Simulation summary

- cubic ErTmAu$_2$ intermetallic (Fm$\bar{3}$m, cubic): r²SCAN ρ$_{ph}$(300 K) along the best-conducting direction (r2SCAN) 23.75 μΩ-cm, resistivity ratio of the least conductive to the most conductive direction at the r2SCAN level 1.00, electrical resistivity due to phonon scattering at 77 K, calculated with Ziman's formula and the r2SCAN functional 5.63 μΩ-cm, phonon-limited temperature coefficient of resistivity α (r2SCAN, 300 K) 0.337 % per K, Drude momentum relaxation time at T = 300 K calculated with r²SCAN 6.2 fs, unscreened plasma frequency ω$_p$ from the r²SCAN functional 5.78 eV
- hexagonal LaNi$_2$Ir$_3$ intermetallic (P6/mmm, hexagonal): r²SCAN ρ$_{ph}$(300 K) along the best-conducting direction (r2SCAN) 23.63 μΩ-cm, resistivity ratio of the least conductive to the most conductive direction at the r2SCAN level 1.11, electrical resistivity due to phonon scattering at 77 K, calculated with Ziman's formula and the r2SCAN functional 4.44 μΩ-cm, phonon-limited temperature coefficient of resistivity α (r2SCAN, 300 K) 0.353 % per K, Drude momentum relaxation time at T = 300 K calculated with r²SCAN 8.8 fs, unscreened plasma frequency ω$_p$ from the r²SCAN functional 4.78 eV